{"compound": "one N atom replacing one O atom in amorphous In-Ga-Zn oxide (In:Ga:Zn atomic ratio 1:4:1)", "system": "O site, pre-defect bonds 1.81/1.91 Å to Ga and 2.12 Å to In, EF = EC, vs. ½N2 and ½O2", "method": "r²SCAN", "remark": "a learned potential made the glass; not checked against measurements, and a related check on crystals missed; one site in one model", "E_f (q = +1) [eV]": 5.44, "E_f (q = -1) [eV]": 3.73}
{"compound": "amorphous SiO2 surface with an OH density of 4.1 nm⁻²", "system": "etch step (*O)2SiF2 + HF(g) → (*O)SiF3 + *OH (HF breaking the Si-O back bond, with a neighbouring group of the surface as the proton's relay; once the site has reacted with 1 HF), Si site, starting bonds (Å): F 1.57, F 1.58, O 1.59, O 1.61, cell 1.45 nm²", "method": "transition-state theory on r2SCAN+rVV10", "remark": "this method missed its lab check on barriers; a lower path may exist; one patch of a glass that a learned potential made; one site of one small amorphous model; the surface is metastable, as it has a lower form", "log10 of the pseudo-first-order rate constant in s⁻¹ per free site, from the gas at 1 Torr and 250 °C": -9.9, "log10 of the pseudo-first-order rate constant in s⁻¹ per free site, from the gas at 1 Torr and 600 °C": -4.8, "log10 of the unimolecular rate constant in s⁻¹ at 25 °C, adsorbed state to transition state": -20.0, "log10 of the unimolecular rate constant in s⁻¹ at 250 °C, adsorbed state to transition state": -6.0, "log10 of the unimolecular rate constant in s⁻¹ at 600 °C, adsorbed state to transition state": 1.5}
{"compound": "amorphous-phase InGaZnO4", "system": "Zn atom (bonded to 4 O; 3.11 Å from the defect) at an O vacancy holding one H (charge +1; as H on metal; the missing O was bonded to 1 In and 2 Ga; nearest metals Ga at 1.9 Å, Ga at 2.1 Å, In at 2.3 Å, Zn at 2.8 Å and Zn at 3.1 Å)", "method": "LAK on r2SCAN geometries", "remark": "such values missed their lab check; a learned potential made the glass; includes a lasting rearrangement of the glass", "⁶⁷Zn quadrupolar coupling constant C_Q [MHz]": -25.9}
{"compound": "aqueous equilibrium [Zr(H2O)8]⁴⁺ ⇌ [Zr(OH)(H2O)6]³⁺ + H2O + H⁺", "method": "LC-ωPBE-D3(BJ)/SMD//B3LYP-D4 with no outer waters and a literature proton hydration energy", "remark": "the same calculation in ωB97M-V/SMD missed its lab check; the method's mean absolute error on like measurements is 4.1 log units", "−log₁₀ Ka (T = 25 °C)": -5.1}
{"compound": "an isolated pair of neutral Sn and Hg atoms", "system": "lowest electronic state found, head-on collision, by centre-of-mass energy", "method": "scalar-relativistic CCSD(T)", "remark": "not checked against measurements", "r_min at 1 eV [Å]": 2.239, "r_min at 3 eV [Å]": 2.062, "r_min at 10 eV [Å]": 1.815, "r_min at 30 eV [Å]": 1.565, "r_min at 100 eV [Å]": 1.286, "r_min at 300 eV [Å]": 1.028}
{"compound": "NH3 binding to [Ga(NH3)2(H2O)4]³⁺ in water (giving [Ga(NH3)3(H2O)3]³⁺ + H2O)", "method": "LC-ωPBE-D3(BJ)/SMD//B3LYP-D4 with no outer waters", "remark": "the same calculation in ωB97M-V/SMD missed its lab check; the method's mean absolute error on like measurements is 8.8 log units", "log10 K_assoc at T = 25 °C": 7.1}
{"compound": "germanium (space group Fd-3m) with a substitutional tellurium concentration of 1.4×10²¹ atoms/cm³ (3.12 at.%)", "system": "neutral dopants arranged periodically, fixed undoped r2SCAN cell, without spin-orbit interaction, Ec evaluated at L", "method": "HSE06 on r2SCAN geometries", "remark": "not checked against measurements", "no. of mobile electrons per dopant atom": 2}
{"compound": "gaseous PHF", "system": "name: fluorohydridophosphorus", "method": "ωB97X-D3(BJ)", "charge on the P atom from Hirshfeld population analysis (HPA) [e]": 0.16, "charge on the H atom from Hirshfeld population analysis (HPA) [e]": -0.02, "charge on the F atom from Hirshfeld population analysis (HPA) [e]": -0.15, "Hirshfeld spin on P": 0.87, "Hirshfeld spin on H": 0.03, "Hirshfeld spin on F": 0.09}
{"compound": "amorphous-phase Ga2O3", "system": "O atom (neighbours Ga at 1.85 Å (which has 4 O), Ga at 1.86 Å (4 O), Ga at 1.88 Å (4 O)), quenched, defect-free, sample ID 2, 1 eV broadening applied, energy calibrant: measured ZnO peak", "method": "r2SCAN with half a core hole", "remark": "not checked against measurements; a learned potential made the glass", "X-ray absorption cross-section σ at O K-edge peak 1 of 3 [Mb]": 1.19, "O K-edge XANES peak height (absolute cross section, 2nd of 3 peaks) [Mb]": 0.91, "σ_peak (O K-edge XAS, peak 3 of 3) [Mb]": 1.02}
{"compound": "freestanding (010)-oriented Hf0.5Zr0.5O2 thin film 6 cation layers thick, cut from the ferroelectric orthorhombic Pca2_1 phase", "system": "P along c, Hf and Zr ordered on alternate planes, F substituted for 1 O per 27 Å² on each face, 2 F per O removed", "method": "r2SCAN+rVV10", "remark": "not checked against measurements", "average bond distance of surface fluorine coordinated by 1 cation [Å]": 1.91, "Bader charge averaged over surface F atoms with 1 cation–F bond [e]": -0.69, "mean cation–F bond length for 2-coordinate F at the surface [Å]": 2.10, "mean Bader charge of 2-coordinate fluorine at the surface [e]": -0.74, "mean cation–O bond length for 2-coordinate O at the surface [Å]": 1.97, "mean Bader charge of 2-coordinate oxygen at the surface [e]": -1.19}
{"compound": "wurtzite Al0.83Sc0.17N with La on 16.7% of the cation sites", "system": "stress-free, one quasi-random Al32Sc8La8N48 cell", "method": "r2SCAN+rVV10", "effective coordination of Al atoms": 3.9, "mean Al bond length [Å]": 1.920, "effective coordination of La atoms": 4.0, "mean La bond length [Å]": 2.335, "effective coordination of Sc atoms": 4.0, "mean Sc bond length [Å]": 2.101}
{"compound": "Y5S7", "space_group": "C2/m, no. 12", "system": "structure optimized with r2SCAN, axes chosen so that a > c > b", "method": "r²SCAN", "ρ×λ figure of merit (constant mean free path, from the isotropic average of the conductivity tensor) [×10⁻¹⁶ Ω m²]": 64.1}
{"compound": "ruthenium at the coincidence interface joining Cu(111) to a graphene bilayer", "system": "one solute per 0.66 nm² of interface, 12:13 surface-cell match, rotation angle 16.1°, graphene under -1.5% and -1.5% in-plane strain", "method": "r2SCAN+rVV10", "remark": "not checked against measurements; an idealized interface, with no sites tried inside the graphene", "free-surface segregation energy in copper, solute on the Cu fracture surface, referenced to a bulk substitutional site (negative if bound) [eV]": 0.17}
{"compound": "reaction MoCpN(CO)* → MoCp(CO)* + N* on Mo(110)", "method": "rev-vdW-DF2", "remark": "this method missed its lab check", "energy barrier for the surface reaction from the adsorbed initial state [eV]": 0.86}
{"compound": "gaseous Au(PF3)", "system": "name: (trifluorophosphine)gold", "method": "binary-encounter-Bethe (BEB) theory on Hartree-Fock orbitals with an ωB97M-V threshold", "remark": "not checked against measurements; Hartree-Fock's electronic state may differ from DFT's", "Maxwellian EII rate coefficient at kT_e = 2 eV [m³/s]": 5.7e-16, "Maxwellian EII rate coefficient at kT_e = 3 eV [m³/s]": 3e-15, "Maxwellian EII rate coefficient at kT_e = 5 eV [m³/s]": 1.5e-14, "Maxwellian EII rate coefficient at kT_e = 10 eV [m³/s]": 6.7e-14}
{"compound": "gaseous AlMe3(NHMe2)⁺", "system": "doublet, cation of: (dimethylamine)trimethylaluminium", "method": "ωB97X-D3(BJ)", "max Hirshfeld ρ_spin on one CH₃ ligand": 0.77, "Hirshfeld spin population on the dimethylamine ligand": 0.01}